Calculated properties

Crystal	System	Functional	Remark	Electronic reaction energy [eV]	Reaction free energy with each gas at 1 bar (200 °C) [eV]	Reaction free energy with each gas at 1 bar (300 °C) [eV]	Reaction free energy with each gas at 1 bar (400 °C) [eV]
reaction MoI4(g) + 3/2 Si2H6(g) → MoSi2(s) + SiI4(g) + 9/2 H2(g)	-	optB88-vdW//rev-vdW-DF2	this method missed its lab check, putting depositions too far uphill	-3.04	-4.34	-4.58	-4.82
reaction 7 Al(C2H5)3(g) + TiF4(g) → Al3Ti(s) + 4 Al(C2H5)2F(g) + 13 C2H4(g) + 13/2 H2(g)	-	optB88-vdW//rev-vdW-DF2	this method missed its lab check, putting depositions too far uphill	10.13	-1.26	-3.27	-5.25
reaction Rh(acac)(cod)(g) + 41/6 Zn(C2H5)2(g) → Rh(s) + 41/6 Zn(g) + CH2CO(g) + 56/3 C2H4(g) + CO(g) + 16/3 H2(g)	acac: acetylacetonate, cod: 1,5-cyclooctadiene	optB88-vdW//rev-vdW-DF2	this method missed its lab check, putting depositions too far uphill	18.17	-0.27	-3.66	-7.02
reaction Ru(C2H5)Cp(CO)2(g) + 19/2 O2(g) → Ru(s) + 7 CO2(g) + 2 CO(g) + 5 H2O(g)	-	RPBE//rev-vdW-DF2	this method missed its lab check, putting depositions too far uphill	-37.39	-39.42	-39.87	-40.31
the reaction Ni(CH2CHCH2)2(g) + 2 SiH3CH3(g) → NiSi2(s) + 2 CH3CHCH2(g) + H2(g) + 2 CH4(g)	-	optB88-vdW//rev-vdW-DF2	this method missed its lab check, putting depositions too far uphill	-3.26	-4.18	-4.41	-4.64
reaction Nb(CH3O)5(g) + 2 SiH3CH3(g) → NbSi2(s) + 5 HCHO(g) + 9/2 H2(g) + 2 CH4(g)	-	optB88-vdW//rev-vdW-DF2	this method missed its lab check, putting depositions too far uphill	7.19	1.17	0.12	-0.93
reaction 2 Al(CH3CH(CH2)CH3)3(g) + 1/2 [RhCl(CO)2]2(g) → RhAl(s) + Al(CH3CH(CH2)CH3)2Cl(g) + 4 CH3C(CH2)CH3(g) + 2 CO(g) + 2 H2(g)	-	rev-vdW-DF2	this method missed its lab check, putting depositions too far uphill	1.03	-4.19	-5.13	-6.07
molybdenum film growth reaction MoCl₄(g) + 4 BH₃(g) → Mo(s) + 4 BH₂Cl(g) + 2 H₂(g)	-	r2SCAN+rVV10//rev-vdW-DF2	this method missed its lab check, putting depositions too far uphill	-2.94	-3.49	-3.59	-3.69
reaction 5/2 [Al(N(CH3)2)3]2(g) + TiF4(g) → TiAl(s) + 4 AlF(g) + 15/2 HN(CH3)2(g) + 15/2 CH3NCH2(g)	-	optB88-vdW//rev-vdW-DF2	this method missed its lab check, putting depositions too far uphill	23.43	9.88	7.28	4.70
reaction Ir(acac)(CO)2(g) + Al(C2H5)3(g) → IrAl(s) + CH3C(O)CHCCH2(g) + 3 C2H4(g) + 2 CO(g) + H2(g) + H2O(g)	acac: acetylacetonate	optB88-vdW//rev-vdW-DF2	this method missed its lab check, putting depositions too far uphill	3.95	-0.70	-1.55	-2.39
reaction 4 Al3Ti(s) + TiCpCl3(g) → 5 TiC(s) + 11 Al(s) + 1/2 [AlCl3]2(g) + 5/2 H2(g)	-	RPBE//rev-vdW-DF2	this method missed its lab check, putting depositions too far uphill	-0.78	-2.63	-2.88	-3.12
reaction Co(acac)3(g) + 1/2 Si2H6(g) → CoSi(s) + 9/4 CH3CHCHC(CH3)O(g) + 15/4 CO(g) + 3 H2(g)	acac: acetylacetonate	optB88-vdW//rev-vdW-DF2	this method missed its lab check, putting depositions too far uphill	5.28	-1.01	-2.16	-3.30
reaction Ir(CH2CHCH2)3(g) → Ir(s) + 3 CH2CCH2(g) + 3/2 H2(g)	-	RPBE//rev-vdW-DF2	this method missed its lab check, putting depositions too far uphill	2.78	-0.44	-1.00	-1.55
reaction 3 Rh(CH2CHCH2)3(g) + 8 SiH3Cl(g) → Rh3Si4(s) + 9 CH3CHCH2(g) + 4 SiCl2(g) + 15/2 H2(g)	-	r2SCAN+rVV10//rev-vdW-DF2	this method missed its lab check, putting depositions too far uphill	-5.18	-11.97	-13.39	-14.80
reaction Ru(dmbd)(CO)3(g) → Ru(s) + 5 C(s) + 3/2 CO2(g) + 5/2 CH4(g)	dmbd: 2,3-dimethylbutadiene	RPBE//rev-vdW-DF2	this method missed its lab check, putting depositions too far uphill	-2.76	-4.42	-4.73	-5.03
reaction 3 Ir(acac)(CO)2(g) + 5 SiH3CH3(g) → Ir3Si5(s) + 3 CH3C(O)CHCCH2(g) + C2H4(g) + 9 CO(g) + 29/2 H2(g)	acac: acetylacetonate	r2SCAN+rVV10//rev-vdW-DF2	this method missed its lab check, putting depositions too far uphill	14.13	-0.44	-2.98	-5.54
the reaction RuCp2(g) + SiCl4(g) + 7 H2(g) → RuSi(s) + 5 C2H4(g) + 4 HCl(g)	-	rev-vdW-DF2	this method missed its lab check, putting depositions too far uphill	1.57	1.19	0.96	0.76
reaction 2 Ru(C6H6)(chd)(g) + 3 SiH2I2(g) → Ru2Si3(s) + 4 C6H6(g) + 5 H2(g) + 3 I2(g)	chd: 1,3-cyclohexadiene	r2SCAN+rVV10//rev-vdW-DF2	this method missed its lab check, putting depositions too far uphill	-0.94	-5.46	-6.27	-7.09
reaction RuCp2(g) + AlH3(N(CH3)3)(g) → RuAl(s) + 2 CpH(g) + N(CH3)3(g) + 1/2 H2(g)	-	optB88-vdW//rev-vdW-DF2	this method missed its lab check, putting depositions too far uphill	-1.10	-2.17	-2.40	-2.63
the reaction 3 MoCl4(g) + 7/2 SiH2I2(g) → Mo3Si(s) + 5/2 SiCl2(g) + 7 HCl(g) + 7 I(g)	-	RPBE//rev-vdW-DF2	this method missed its lab check, putting depositions too far uphill	12.16	6.83	5.75	4.67
reaction 4 IrAl(s) + [Al(N(CH3)2)3]2(g) → 6 AlN(s) + 4 Ir(s) + 3 C(s) + 9 CH4(g)	-	RPBE//rev-vdW-DF2	this method missed its lab check, putting depositions too far uphill	-10.54	-15.96	-16.92	-17.86
reaction AlI3(g) + 1/4 [CuCl]4(g) → Cu(s) + AlClI2(g) + 1/2 I2(g)	-	r2SCAN+rVV10//rev-vdW-DF2	this method missed its lab check, putting depositions too far uphill	-0.26	-0.38	-0.41	-0.43
the reaction Ni2Si(s) + SiH4(g) → 2 NiSi(s) + 2 H2(g)	-	rev-vdW-DF2	not checked against measurements	-0.60	-1.09	-1.18	-1.27
reaction Co(iPr-dad)2(g) + 2 SiH2Cl2(g) → CoSi2(s) + 2 CH3CH(CH3)NCCHNC(CH3)CH3(g) + 2 H2(g) + 4 HCl(g)	iPr-dad: 1,4-diisopropyl-1,4-diazabutadiene	r2SCAN+rVV10//rev-vdW-DF2	this method missed its lab check, putting depositions too far uphill	6.02	1.90	1.16	0.42
reaction 5/6 NbSi2(s) + Nb(CH3)3Cl2(g) → 11/6 NbC(s) + 7/6 SiC(s) + 1/2 SiCl4(g) + 9/2 H2(g)	-	RPBE//rev-vdW-DF2	this method missed its lab check, putting depositions too far uphill	0.00	-2.62	-3.00	-3.38
the reaction CoH(PF3)4(g) + 2 Al(CH3)2Cl(g) → CoAl(s) + Al(CH3)Cl2(g) + 4 PF3(g) + 2 CH3(g) + CH4(g)	-	optB88-vdW//rev-vdW-DF2	this method missed its lab check, putting depositions too far uphill	4.00	0.26	-0.44	-1.12
gas-to-solid reaction forming one TiSi₂(s) from TiI₄(g) and 4 SiH₂Cl₂(g), with 2 SiCl₂(g), 4 HCl(g) and 4 HI(g) as by-products	-	r2SCAN+rVV10//rev-vdW-DF2	this method missed its lab check, putting depositions too far uphill	9.56	6.10	5.46	4.81
reaction 3/2 RuSi(s) + Ru(chd)(CO)3(g) → 3/2 SiO2(s) + 5/2 Ru(s) + 7 C(s) + 2 CH4(g)	chd: 1,3-cyclohexadiene	rev-vdW-DF2	this method missed its lab check, putting depositions too far uphill	-9.11	-9.02	-8.99	-8.95